Simulation summary

1. Mg4NbPN6 (Cm): r²SCAN E_f -1.13 eV per atom